Relaxed structures from a DFT study of Cu(Me-amd) adsorbed on Al-terminated θ-CuAl2(001) precovered with 2.2 Me-amd per nm²

They can include metastable forms and reference structures, such as a clean host or a free molecule. Learned potentials proposed many of the starting structures, and made any amorphous part.

A slab (Al80C20Cu31H45N10), relaxed in rev-vdW-DF2 with the first 60 atoms held:
186
Lattice="13.5152 0 0 0 13.5152 0 0 0 25" pbc="T T F"
Al 2.275 0.068 6
Al 5.474 0.428 6
Al 13.447 2.275 6
Al 3.131 2.635 6
Al 7.681 2.771 6
Al 10.88 3.131 6
Al 5.338 4.978 6
Al 8.537 5.338 6
Al 13.087 5.474 6
Al 2.771 5.834 6
Al 10.744 7.681 6
Al 0.428 8.041 6
Al 4.978 8.177 6
Al 8.177 8.537 6
Al 2.635 10.384 6
Al 5.834 10.744 6
Al 10.384 10.88 6
Al 0.068 11.24 6
Al 8.041 13.087 6
Al 11.24 13.447 6
Cu 0 0 7.218
Cu 9.461 1.352 7.218
Cu 5.406 2.703 7.218
Cu 1.352 4.055 7.218
Cu 10.812 5.406 7.218
Cu 6.758 6.758 7.218
Cu 2.703 8.109 7.218
Cu 12.164 9.461 7.218
Cu 8.109 10.812 7.218
Cu 4.055 12.164 7.218
Al 3.987 0.924 8.435
Al 7.186 1.284 8.435
Al 11.736 1.419 8.435
Al 1.419 1.779 8.435
Al 9.393 3.627 8.435
Al 12.591 3.987 8.435
Al 3.627 4.122 8.435
Al 6.826 4.482 8.435
Al 1.284 6.33 8.435
Al 4.482 6.69 8.435
Al 9.033 6.826 8.435
Al 12.232 7.186 8.435
Al 6.69 9.033 8.435
Al 9.889 9.393 8.435
Al 0.924 9.529 8.435
Al 4.122 9.889 8.435
Al 12.096 11.736 8.435
Al 1.779 12.096 8.435
Al 6.33 12.232 8.435
Al 9.529 12.591 8.435
Cu 0 0 9.653
Cu 9.461 1.352 9.653
Cu 5.406 2.703 9.653
Cu 1.352 4.055 9.653
Cu 10.812 5.406 9.653
Cu 6.758 6.758 9.653
Cu 2.703 8.109 9.653
Cu 12.164 9.461 9.653
Cu 8.109 10.812 9.653
Cu 4.055 12.164 9.653
Al 2.296 0.097 10.724
Al 8.541 5.33 10.707
Al 10.703 7.696 10.739
Al 4.99 8.234 10.701
Al 5.496 0.424 10.828
Al 13.405 2.254 10.778
Al 3.143 2.616 10.753
Al 7.688 2.73 10.773
Al 10.87 3.101 10.793
Al 13.072 5.51 10.791
Al 2.822 5.792 10.835
Al 0.401 8.065 10.82
Al 8.175 8.551 10.802
Al 5.831 10.781 10.824
Al 8.057 13.061 10.84
Al 11.246 13.401 10.825
Al 5.362 4.968 10.863
Al 2.567 10.401 10.875
Al 10.363 10.898 10.876
Al 0.04 11.245 10.918
Cu 1.337 4.03 12.086
Cu 2.644 8.043 12.059
Cu 12.073 9.454 12.095
Cu 4.08 12.147 12.117
Cu 13.486 0.017 12.15
Cu 9.527 1.247 12.203
Cu 5.399 2.684 12.24
Cu 10.754 5.348 12.157
Cu 6.803 6.726 12.161
Cu 8.081 10.823 12.185
Al 12.593 3.764 12.915
Al 6.437 9.092 12.943
Al 7.163 1.02 12.962
Al 1.675 1.651 12.961
Al 7.717 4.268 12.981
Al 1.109 6.342 13.005
Al 9.16 7.155 12.963
Al 12.125 7.21 13.105
Al 1.886 12.347 13.094
Al 4.53 7.136 13.22
Al 0.795 9.33 13.307
Al 3.819 9.925 13.265
Al 12.307 11.628 13.328
Al 11.722 1.147 13.435
Al 3.345 3.768 13.378
Cu 5.472 4.909 13.362
Al 6.223 12.039 13.392
Al 9.585 12.511 13.357
Al 4.303 0.74 13.452
Al 9.922 9.697 13.459
Al 10.041 3.313 13.562
N 2.327 9.947 14.58
N 0.083 10.765 14.642
C 1.515 11.202 14.773
N 4.804 5.99 15.048
N 2.972 4.553 15.18
H 6.73 6.793 15.168
H 8.879 0.898 15.308
H 1.296 3.311 15.318
N 5.802 11.926 15.319
N 9.233 12.352 15.303
N 4.791 0.517 15.36
N 11.712 1.343 15.408
H 6.896 10.149 15.449
N 9.708 10.06 15.4
H 12.971 13.204 15.435
H 4.622 2.591 15.527
N 10.391 3.26 15.477
H 9.395 5.095 15.514
H 3.246 8.279 15.458
H 10.214 8.043 15.635
H 12.22 9.481 15.575
C 3.745 5.475 15.742
C 5.895 6.576 15.85
C 2.562 9.091 15.759
C 1.777 4.111 15.9
C 12.944 10.256 15.866
C 8.852 0.058 16.015
H 1.037 4.925 16.012
C 9.402 11.224 16.003
C 1.881 11.949 16.049
C 5.235 12.936 15.993
H 1.497 12.978 16.039
C 11.158 2.355 16.094
H 1.649 8.607 16.147
C 6.211 10.742 16.072
H 2.975 12.018 16.107
C 12.519 0.386 16.151
C 4.533 1.706 16.174
C 9.9 4.421 16.222
H 5.611 7.526 16.339
C 9.847 8.876 16.253
H 5.353 10.091 16.321
H 12.392 11.048 16.406
H 7.822 13.51 16.408
H 3.516 1.708 16.61
H 6.248 5.865 16.617
H 3.043 9.646 16.586
H 0.137 9.803 16.573
H 13.341 0.864 16.715
H 10.717 4.99 16.699
H 8.875 8.553 16.674
H 9.537 0.301 16.845
H 2.026 3.714 16.9
H 11.915 13.302 16.861
H 5.271 1.825 16.984
H 9.158 4.142 16.992
H 6.735 10.998 17.006
H 1.522 11.458 16.973
C 3.438 5.95 17.14
H 10.556 9.025 17.085
H 2.371 6.198 17.231
H 4.023 6.83 17.417
C 9.305 11.249 17.514
C 5.092 12.839 17.499
C 11.449 2.495 17.569
H 12.437 2.969 17.714
H 4.83 11.816 17.799
H 3.647 5.152 17.873
H 8.818 10.348 17.903
H 10.319 11.28 17.949
H 8.757 12.121 17.882
H 4.308 13.508 17.868
H 6.032 13.1 18.015
H 11.484 1.519 18.067
H 10.704 3.115 18.076

A slab (Al80C20Cu31H45N10), relaxed in rev-vdW-DF2 with the first 60 atoms held:
186
Lattice="13.5152 0 0 0 13.5152 0 0 0 25" pbc="T T F"
Al 2.275 0.068 6
Al 5.474 0.428 6
Al 13.447 2.275 6
Al 3.131 2.635 6
Al 7.681 2.771 6
Al 10.88 3.131 6
Al 5.338 4.978 6
Al 8.537 5.338 6
Al 13.087 5.474 6
Al 2.771 5.834 6
Al 10.744 7.681 6
Al 0.428 8.041 6
Al 4.978 8.177 6
Al 8.177 8.537 6
Al 2.635 10.384 6
Al 5.834 10.744 6
Al 10.384 10.88 6
Al 0.068 11.24 6
Al 8.041 13.087 6
Al 11.24 13.447 6
Cu 0 0 7.218
Cu 9.461 1.352 7.218
Cu 5.406 2.703 7.218
Cu 1.352 4.055 7.218
Cu 10.812 5.406 7.218
Cu 6.758 6.758 7.218
Cu 2.703 8.109 7.218
Cu 12.164 9.461 7.218
Cu 8.109 10.812 7.218
Cu 4.055 12.164 7.218
Al 3.987 0.924 8.435
Al 7.186 1.284 8.435
Al 11.736 1.419 8.435
Al 1.419 1.779 8.435
Al 9.393 3.627 8.435
Al 12.591 3.987 8.435
Al 3.627 4.122 8.435
Al 6.826 4.482 8.435
Al 1.284 6.33 8.435
Al 4.482 6.69 8.435
Al 9.033 6.826 8.435
Al 12.232 7.186 8.435
Al 6.69 9.033 8.435
Al 9.889 9.393 8.435
Al 0.924 9.529 8.435
Al 4.122 9.889 8.435
Al 12.096 11.736 8.435
Al 1.779 12.096 8.435
Al 6.33 12.232 8.435
Al 9.529 12.591 8.435
Cu 0 0 9.653
Cu 9.461 1.352 9.653
Cu 5.406 2.703 9.653
Cu 1.352 4.055 9.653
Cu 10.812 5.406 9.653
Cu 6.758 6.758 9.653
Cu 2.703 8.109 9.653
Cu 12.164 9.461 9.653
Cu 8.109 10.812 9.653
Cu 4.055 12.164 9.653
Al 2.778 5.804 10.628
Al 5.849 10.73 10.719
Al 2.288 0.1 10.751
Al 5.498 0.424 10.813
Al 13.463 2.297 10.821
Al 3.157 2.637 10.789
Al 7.688 2.757 10.81
Al 10.9 3.145 10.817
Al 5.377 4.939 10.781
Al 8.498 5.309 10.769
Al 13.077 5.444 10.85
Al 10.711 7.681 10.813
Al 0.397 7.991 10.756
Al 8.127 8.531 10.843
Al 2.577 10.419 10.802
Al 10.425 10.941 10.761
Al 8.047 13.11 10.845
Al 11.285 13.491 10.837
Al 5.007 8.186 10.91
Al 0.047 11.265 10.872
Cu 5.476 2.654 12.147
Cu 10.798 5.416 12.12
Cu 8.161 10.835 12.114
Cu 0.056 0.042 12.156
Cu 9.502 1.379 12.15
Cu 1.412 4.036 12.226
Cu 6.665 6.739 12.221
Cu 2.791 8.116 12.165
Cu 12.151 9.46 12.155
Cu 3.991 12.317 12.151
Al 4.067 6.005 12.82
Al 1.13 6.432 12.942
Al 4.35 10.069 12.889
Al 1.782 1.61 12.99
Al 11.881 1.746 13.015
Al 9.102 3.752 12.981
Al 9.873 9.305 12.97
Al 0.941 9.524 12.965
Al 6.386 12.279 12.983
Al 9.858 12.529 12.976
Al 8.973 6.803 13.062
Al 7.317 1.327 13.289
Al 12.1 7.203 13.31
Al 1.775 12.118 13.258
Al 12.614 4.323 13.437
Al 12.396 11.754 13.434
Al 4.522 0.83 13.535
Al 3.605 3.533 13.514
Al 6.492 4.51 13.46
Al 7.06 9.134 13.531
Cu 4.965 7.961 13.724
H 9.395 1.449 15.123
N 7.312 1.335 15.245
N 1.679 11.824 15.216
N 11.913 7.031 15.251
H 11.909 9.117 15.316
H 8.759 10.564 15.325
H 3.777 11.761 15.259
H 1.703 3.95 15.358
N 3.786 3.959 15.412
N 6.064 4.536 15.395
N 12.399 4.737 15.36
N 12.86 11.864 15.363
N 5.011 0.931 15.459
H 8.097 5.014 15.546
N 7.067 9.347 15.475
H 13.048 2.767 15.644
H 10.873 12.432 15.639
N 5.109 8.121 15.692
H 3 10.218 15.653
H 2.958 0.668 15.79
H 3.334 7.047 15.842
C 2.926 11.311 15.79
C 8.619 1.406 15.901
C 12.014 5.887 15.939
C 0.552 11.692 15.928
C 6.228 1.118 16
C 4.912 4.318 16.048
C 11.694 8.274 15.991
C 2.501 4.042 16.11
C 8.063 10.21 16.1
C 12.559 3.564 16.224
C 7.207 4.988 16.193
C 6.05 8.88 16.237
C 11.707 12.055 16.25
H 10.647 8.383 16.33
C 3.877 0.808 16.378
H 8.823 0.521 16.531
H 8.726 2.313 16.524
C 3.955 7.696 16.474
H 11.589 3.154 16.564
H 2.358 5.015 16.612
H 7.049 6.009 16.587
H 7.616 11.109 16.566
H 11.362 11.118 16.725
H 3.318 8.541 16.799
H 2.349 3.236 16.851
H 12.364 8.366 16.863
H 8.66 9.685 16.87
H 3.035 11.538 16.861
H 3.743 1.719 16.984
H 7.435 4.312 17.036
H 11.913 12.799 17.038
H 13.181 3.778 17.11
H 3.976 13.465 17.062
C 11.688 5.888 17.417
H 4.23 7.129 17.38
H 1.187 10.302 17.435
C 0.655 11.265 17.377
C 6.411 1.01 17.499
C 4.909 4.456 17.555
H 11.22 4.943 17.714
H 11.004 6.704 17.674
C 5.987 9.297 17.688
H 5.73 10.368 17.76
H 13.19 11.136 17.842
H 6.748 13.504 17.754
H 7.184 1.7 17.859
H 5.319 5.423 17.875
H 5.56 3.682 17.992
H 3.911 4.34 17.986
H 12.6 6.009 18.027
H 1.229 11.99 17.976
H 5.49 1.202 18.054
H 5.234 8.735 18.249
H 6.959 9.169 18.185

A slab (Al80C20Cu31H45N10), relaxed in rev-vdW-DF2 with the first 60 atoms held:
186
Lattice="13.5152 0 0 0 13.5152 0 0 0 25" pbc="T T F"
Al 2.275 0.068 6
Al 5.474 0.428 6
Al 13.447 2.275 6
Al 3.131 2.635 6
Al 7.681 2.771 6
Al 10.88 3.131 6
Al 5.338 4.978 6
Al 8.537 5.338 6
Al 13.087 5.474 6
Al 2.771 5.834 6
Al 10.744 7.681 6
Al 0.428 8.041 6
Al 4.978 8.177 6
Al 8.177 8.537 6
Al 2.635 10.384 6
Al 5.834 10.744 6
Al 10.384 10.88 6
Al 0.068 11.24 6
Al 8.041 13.087 6
Al 11.24 13.447 6
Cu 0 0 7.218
Cu 9.461 1.352 7.218
Cu 5.406 2.703 7.218
Cu 1.352 4.055 7.218
Cu 10.812 5.406 7.218
Cu 6.758 6.758 7.218
Cu 2.703 8.109 7.218
Cu 12.164 9.461 7.218
Cu 8.109 10.812 7.218
Cu 4.055 12.164 7.218
Al 3.987 0.924 8.435
Al 7.186 1.284 8.435
Al 11.736 1.419 8.435
Al 1.419 1.779 8.435
Al 9.393 3.627 8.435
Al 12.591 3.987 8.435
Al 3.627 4.122 8.435
Al 6.826 4.482 8.435
Al 1.284 6.33 8.435
Al 4.482 6.69 8.435
Al 9.033 6.826 8.435
Al 12.232 7.186 8.435
Al 6.69 9.033 8.435
Al 9.889 9.393 8.435
Al 0.924 9.529 8.435
Al 4.122 9.889 8.435
Al 12.096 11.736 8.435
Al 1.779 12.096 8.435
Al 6.33 12.232 8.435
Al 9.529 12.591 8.435
Cu 0 0 9.653
Cu 9.461 1.352 9.653
Cu 5.406 2.703 9.653
Cu 1.352 4.055 9.653
Cu 10.812 5.406 9.653
Cu 6.758 6.758 9.653
Cu 2.703 8.109 9.653
Cu 12.164 9.461 9.653
Cu 8.109 10.812 9.653
Cu 4.055 12.164 9.653
Al 2.78 5.827 10.677
Al 2.587 10.38 10.748
Al 5.802 10.627 10.661
Al 2.265 0.085 10.781
Al 13.425 2.281 10.79
Al 3.169 2.598 10.788
Al 7.7 2.77 10.757
Al 10.907 3.147 10.84
Al 5.37 4.937 10.755
Al 8.539 5.308 10.777
Al 13.089 5.516 10.777
Al 10.731 7.672 10.817
Al 8.142 8.515 10.838
Al 10.39 10.94 10.765
Al 0.039 11.231 10.805
Al 11.252 13.462 10.839
Al 5.496 0.396 10.877
Al 0.438 8.06 10.855
Al 4.971 8.105 10.991
Al 8.071 13.103 10.956
Cu 9.57 1.362 12.094
Cu 1.507 4.04 12.148
Cu 12.171 9.454 12.102
Cu 8.131 10.804 12.122
Cu 3.957 12.272 12.111
Cu 5.435 2.575 12.194
Cu 10.84 5.394 12.181
Cu 6.699 6.718 12.231
Cu 2.712 8.088 12.225
Cu 13.48 13.486 12.167
Al 1.559 1.643 12.937
Al 4.106 5.745 12.937
Al 4.265 10.029 12.92
Al 1.65 11.766 12.948
Al 12.692 3.913 12.991
Al 7.149 4.389 12.992
Al 1.104 6.332 12.967
Al 9.042 6.838 13.043
Al 9.905 9.341 12.972
Al 11.832 11.755 13.035
Al 6.281 12.076 12.961
Al 7.461 1.664 13.236
Al 11.754 1.382 13.306
Al 12.137 7.269 13.3
Al 9.736 3.464 13.436
Al 0.763 9.283 13.422
Al 9.37 12.707 13.432
Al 7.022 9.034 13.486
Al 3.573 3.281 13.635
Al 4.442 0.592 13.742
Cu 4.876 7.872 13.681
N 6.037 13.114 14.589
C 7.266 0.461 14.891
N 8.472 13.162 15.008
N 12.163 7.522 15.238
H 13.11 13.509 15.235
N 11.587 1.42 15.264
H 11.127 5.728 15.302
N 0.376 9.091 15.341
N 10.066 3.203 15.367
N 7.21 8.963 15.421
H 8.985 10.067 15.359
H 4.971 11.457 15.403
H 2.943 12.271 15.361
N 3.465 0.773 15.49
N 3.709 3.068 15.571
H 8.873 4.913 15.587
N 5.113 7.993 15.648
H 2.106 10.218 15.635
C 5.759 12.169 15.699
H 4.462 5.003 15.75
H 3.11 7.444 15.847
H 6.155 2.022 15.926
C 12.914 8.387 15.927
H 6.661 11.58 15.918
C 12.522 0.551 15.98
C 10.865 2.302 15.967
C 11.359 6.561 15.98
C 6.995 1.335 16.116
C 8.406 9.471 16.08
C 2.808 13.112 16.053
C 3.384 1.917 16.174
C 9.333 4.143 16.224
C 6.211 8.484 16.199
C 1.191 9.961 16.188
H 9.902 12.24 16.217
H 1.722 13.263 16.165
H 7.883 1.941 16.327
H 10.396 6.981 16.326
C 9.019 12.894 16.325
C 3.932 4.268 16.374
H 9.067 8.66 16.441
H 0.677 10.911 16.432
C 3.96 7.706 16.493
H 13.23 1.125 16.604
H 5.435 12.692 16.613
H 12.006 13.325 16.616
H 2.988 4.74 16.703
H 9.358 0.294 16.849
H 8.509 3.66 16.777
H 11.897 6.141 16.848
H 8.178 10.134 16.931
H 6.768 0.759 17.033
H 9.983 4.644 16.957
H 8.316 12.383 17.014
H 3.221 12.816 17.035
H 3.664 8.579 17.103
H 1.491 9.47 17.127
H 4.132 6.859 17.183
H 4.558 4.063 17.259
C 12.655 8.574 17.406
C 10.989 2.341 17.474
H 1.88 1.44 17.628
C 2.882 1.896 17.596
H 11.64 8.262 17.674
C 6.367 8.546 17.703
H 12.772 9.629 17.685
H 11.679 3.151 17.77
H 11.377 1.404 17.882
H 10.023 2.545 17.95
H 2.813 2.899 18.027
H 13.363 7.992 18.019
H 7.375 8.231 18.005
H 6.228 9.578 18.07
H 3.533 1.281 18.237
H 5.641 7.907 18.214

A slab (Al80C20Cu31H45N10), relaxed in rev-vdW-DF2 with the first 60 atoms held:
186
Lattice="13.5152 0 0 0 13.5152 0 0 0 25" pbc="T T F"
Al 2.275 0.068 6
Al 5.474 0.428 6
Al 13.447 2.275 6
Al 3.131 2.635 6
Al 7.681 2.771 6
Al 10.88 3.131 6
Al 5.338 4.978 6
Al 8.537 5.338 6
Al 13.087 5.474 6
Al 2.771 5.834 6
Al 10.744 7.681 6
Al 0.428 8.041 6
Al 4.978 8.177 6
Al 8.177 8.537 6
Al 2.635 10.384 6
Al 5.834 10.744 6
Al 10.384 10.88 6
Al 0.068 11.24 6
Al 8.041 13.087 6
Al 11.24 13.447 6
Cu 0 0 7.218
Cu 9.461 1.352 7.218
Cu 5.406 2.703 7.218
Cu 1.352 4.055 7.218
Cu 10.812 5.406 7.218
Cu 6.758 6.758 7.218
Cu 2.703 8.109 7.218
Cu 12.164 9.461 7.218
Cu 8.109 10.812 7.218
Cu 4.055 12.164 7.218
Al 3.987 0.924 8.435
Al 7.186 1.284 8.435
Al 11.736 1.419 8.435
Al 1.419 1.779 8.435
Al 9.393 3.627 8.435
Al 12.591 3.987 8.435
Al 3.627 4.122 8.435
Al 6.826 4.482 8.435
Al 1.284 6.33 8.435
Al 4.482 6.69 8.435
Al 9.033 6.826 8.435
Al 12.232 7.186 8.435
Al 6.69 9.033 8.435
Al 9.889 9.393 8.435
Al 0.924 9.529 8.435
Al 4.122 9.889 8.435
Al 12.096 11.736 8.435
Al 1.779 12.096 8.435
Al 6.33 12.232 8.435
Al 9.529 12.591 8.435
Cu 0 0 9.653
Cu 9.461 1.352 9.653
Cu 5.406 2.703 9.653
Cu 1.352 4.055 9.653
Cu 10.812 5.406 9.653
Cu 6.758 6.758 9.653
Cu 2.703 8.109 9.653
Cu 12.164 9.461 9.653
Cu 8.109 10.812 9.653
Cu 4.055 12.164 9.653
Al 3.131 2.6 10.74
Al 8.538 5.297 10.661
Al 13.071 5.499 10.725
Al 4.989 8.257 10.699
Al 2.538 10.406 10.745
Al 2.282 0.058 10.792
Al 13.413 2.242 10.812
Al 7.69 2.713 10.774
Al 10.87 3.103 10.794
Al 5.302 4.967 10.842
Al 10.772 7.679 10.827
Al 0.391 8.037 10.801
Al 8.239 8.534 10.755
Al 10.392 10.857 10.816
Al 8.045 13.066 10.827
Al 11.264 13.406 10.796
Al 5.498 0.437 10.854
Al 2.763 5.819 10.908
Al 5.853 10.812 10.86
Al 0.019 11.238 10.877
Cu 1.312 4.034 12.083
Cu 6.759 6.692 12.108
Cu 2.579 8.059 12.149
Cu 4.071 12.201 12.12
Cu 9.558 1.273 12.167
Cu 5.443 2.688 12.219
Cu 10.768 5.362 12.161
Cu 12.142 9.452 12.151
Cu 8.104 10.816 12.218
Cu 0.01 13.479 12.185
Al 12.563 3.822 12.911
Al 9.052 7.008 12.887
Al 6.583 9.024 12.935
Al 7.224 0.989 13.022
Al 1.704 1.643 12.953
Al 7.767 4.269 12.956
Al 0.841 6.364 12.96
Al 4.027 9.878 12.994
Al 1.795 11.927 13.008
Al 9.852 12.452 13.016
Al 4.529 7.088 13.201
Cu 5.51 4.873 13.349
Al 0.847 9.412 13.294
Al 9.954 9.515 13.34
Al 4.291 0.81 13.427
Al 11.805 1.175 13.395
Al 3.338 3.81 13.355
Al 11.87 7.324 13.428
Al 12.417 11.529 13.508
Al 6.178 12.051 13.459
Al 10.039 3.239 13.627
N 4.869 6.008 15.029
H 1.127 3.712 15.145
H 6.763 6.887 15.105
N 2.988 4.643 15.156
H 2.361 8.047 15.17
N 0.723 9.334 15.242
H 0.173 0.17 15.33
N 4.808 0.648 15.322
N 11.394 7.435 15.342
N 9.916 9.253 15.301
H 8.37 10.655 15.274
N 12.013 1.433 15.36
H 4.992 2.727 15.389
H 12.528 5.684 15.42
N 12.66 11.058 15.43
N 5.551 11.954 15.355
N 10.162 2.83 15.542
H 6.011 9.921 15.481
C 3.827 5.488 15.742
H 8.227 3.571 15.772
C 5.976 6.583 15.81
H 11.228 12.549 15.78
C 13.28 0.986 15.943
H 0.517 1.793 15.95
C 1.773 4.242 15.861
C 1.661 8.445 15.921
C 10.526 8.254 15.956
C 8.813 9.935 15.977
C 13.425 10.098 15.978
C 5.083 13.036 15.991
C 4.764 1.9 16.081
C 11.209 2.202 16.102
C 11.925 6.302 16.102
C 5.603 10.712 16.122
H 1.203 5.108 16.236
H 8.024 9.229 16.285
C 11.763 11.771 16.341
C 9.103 3.355 16.404
H 5.674 7.472 16.392
H 1.159 7.581 16.395
H 4.593 10.376 16.428
H 3.771 2.094 16.526
H 11.129 5.66 16.517
H 6.406 5.833 16.499
H 1.991 3.564 16.706
H 2.258 8.972 16.689
H 11.005 11.1 16.772
H 5.526 1.924 16.878
H 9.379 4.301 16.909
H 12.586 6.62 16.931
H 9.129 10.504 16.87
H 13.168 0.617 16.974
H 6.232 10.795 17.026
H 8.796 2.624 17.171
C 3.679 5.88 17.19
H 12.304 12.252 17.172
H 3.789 6.967 17.315
H 9.314 7.246 17.419
C 10.147 7.973 17.392
C 13.383 9.905 17.478
C 4.861 12.975 17.486
C 11.533 2.416 17.564
H 2.72 5.572 17.613
H 12.56 2.805 17.66
H 4.276 12.08 17.742
H 4.479 5.408 17.785
H 0.294 8.945 17.782
H 4.317 0.334 17.853
H 9.809 8.875 17.914
H 12.354 9.955 17.854
H 10.854 3.133 18.034
H 10.979 7.539 17.957
H 0.435 10.705 17.986
H 5.816 12.901 18.033
H 11.491 1.474 18.133

A slab (Al80C20Cu31H45N10), relaxed in rev-vdW-DF2 with the first 60 atoms held:
186
Lattice="13.5152 0 0 0 13.5152 0 0 0 25" pbc="T T F"
Al 2.275 0.068 6
Al 5.474 0.428 6
Al 13.447 2.275 6
Al 3.131 2.635 6
Al 7.681 2.771 6
Al 10.88 3.131 6
Al 5.338 4.978 6
Al 8.537 5.338 6
Al 13.087 5.474 6
Al 2.771 5.834 6
Al 10.744 7.681 6
Al 0.428 8.041 6
Al 4.978 8.177 6
Al 8.177 8.537 6
Al 2.635 10.384 6
Al 5.834 10.744 6
Al 10.384 10.88 6
Al 0.068 11.24 6
Al 8.041 13.087 6
Al 11.24 13.447 6
Cu 0 0 7.218
Cu 9.461 1.352 7.218
Cu 5.406 2.703 7.218
Cu 1.352 4.055 7.218
Cu 10.812 5.406 7.218
Cu 6.758 6.758 7.218
Cu 2.703 8.109 7.218
Cu 12.164 9.461 7.218
Cu 8.109 10.812 7.218
Cu 4.055 12.164 7.218
Al 3.987 0.924 8.435
Al 7.186 1.284 8.435
Al 11.736 1.419 8.435
Al 1.419 1.779 8.435
Al 9.393 3.627 8.435
Al 12.591 3.987 8.435
Al 3.627 4.122 8.435
Al 6.826 4.482 8.435
Al 1.284 6.33 8.435
Al 4.482 6.69 8.435
Al 9.033 6.826 8.435
Al 12.232 7.186 8.435
Al 6.69 9.033 8.435
Al 9.889 9.393 8.435
Al 0.924 9.529 8.435
Al 4.122 9.889 8.435
Al 12.096 11.736 8.435
Al 1.779 12.096 8.435
Al 6.33 12.232 8.435
Al 9.529 12.591 8.435
Cu 0 0 9.653
Cu 9.461 1.352 9.653
Cu 5.406 2.703 9.653
Cu 1.352 4.055 9.653
Cu 10.812 5.406 9.653
Cu 6.758 6.758 9.653
Cu 2.703 8.109 9.653
Cu 12.164 9.461 9.653
Cu 8.109 10.812 9.653
Cu 4.055 12.164 9.653
Al 3.125 2.583 10.736
Al 8.539 5.279 10.671
Al 13.077 5.495 10.744
Al 4.986 8.235 10.701
Al 2.565 10.386 10.749
Al 2.276 0.038 10.811
Al 13.393 2.26 10.769
Al 7.672 2.689 10.823
Al 10.861 3.126 10.824
Al 5.328 4.953 10.85
Al 10.789 7.674 10.849
Al 0.39 8.04 10.822
Al 8.231 8.528 10.771
Al 5.827 10.799 10.838
Al 10.377 10.931 10.756
Al 0.044 11.228 10.832
Al 11.235 13.454 10.801
Al 5.49 0.42 10.876
Al 2.797 5.816 10.896
Al 8.015 13.11 10.87
Cu 1.366 4.01 12.074
Cu 6.778 6.673 12.146
Cu 2.576 8.073 12.143
Cu 12.142 9.478 12.11
Cu 4.019 12.156 12.101
Cu 13.499 13.467 12.136
Cu 9.517 1.315 12.171
Cu 10.821 5.398 12.224
Cu 8.038 10.866 12.161
Cu 5.441 2.635 12.258
Al 1.598 1.613 12.937
Al 12.625 3.801 12.935
Al 6.573 9.014 12.931
Al 7.758 4.315 12.988
Al 0.952 6.316 12.958
Al 9.078 7.009 12.969
Al 4.037 9.868 13.025
Al 1.702 11.807 13.013
Al 11.797 11.786 12.982
Al 9.858 9.508 13.065
Al 4.507 7.096 13.194
Al 7.258 1.22 13.28
Cu 5.443 4.849 13.341
Al 6.218 12.17 13.283
Al 4.203 0.721 13.428
Al 11.779 1.178 13.364
Al 3.362 3.584 13.396
Al 12.041 7.35 13.431
Al 0.744 9.308 13.385
Al 9.262 12.681 13.422
Al 10.073 3.284 13.633
N 4.707 5.956 14.954
N 7.512 1.3 15.232
N 2.925 4.458 15.155
H 6.636 6.733 15.198
N 5.781 11.9 15.19
H 13.376 13.266 15.161
N 4.319 0.211 15.337
N 11.883 1.205 15.334
H 5.976 2.717 15.261
N 11.973 7.878 15.339
N 0.488 9.05 15.322
H 7.33 10.504 15.315
N 8.941 12.96 15.342
H 1.309 3.148 15.376
H 10.255 6.717 15.534
H 2.485 9.627 15.543
N 10.417 3.01 15.555
C 3.579 5.515 15.608
H 9.983 11.162 15.585
H 0.891 4.84 15.701
H 3.425 2.038 15.796
C 1.682 4.077 15.832
H 9.209 4.69 15.82
C 5.761 6.514 15.827
C 8.258 0.441 15.935
C 12.91 0.361 15.948
C 6.45 10.811 15.9
C 4.88 12.624 15.863
C 6.706 2.281 15.96
C 12.894 8.633 15.954
H 5.804 9.919 16.006
C 11.277 2.128 16.091
C 10.815 7.455 16.122
C 1.553 9.647 16.13
C 3.511 1.036 16.235
C 9.643 12.008 16.203
H 7.314 3.117 16.347
H 5.466 7.454 16.328
H 10.116 8.287 16.331
H 2.484 0.646 16.363
H 0.193 0.956 16.427
C 9.867 4.047 16.425
H 1.36 10.709 16.377
H 6.055 5.776 16.595
H 1.981 6.468 16.672
H 10.546 12.445 16.666
H 12.497 13.183 16.704
H 6.147 1.829 16.796
C 3.058 6.276 16.8
H 1.846 3.907 16.91
H 10.652 4.682 16.87
H 3.565 7.239 16.913
H 6.798 11.117 16.901
H 9.001 11.604 17.005
H 11.104 6.985 17.078
H 1.729 9.089 17.065
H 3.973 1.15 17.23
H 9.255 3.635 17.247
C 4.456 12.169 17.244
H 4.529 11.079 17.334
C 8.326 0.574 17.441
C 12.663 9.038 17.394
H 3.418 12.459 17.448
C 11.632 2.242 17.555
H 11.601 9.262 17.564
H 12.451 2.974 17.681
H 3.183 5.704 17.735
H 13.243 9.927 17.659
H 9.305 0.262 17.823
H 8.144 1.605 17.762
H 7.567 13.452 17.927
H 11.975 1.289 17.972
H 5.085 12.61 18.037
H 12.94 8.231 18.095
H 10.787 2.596 18.156
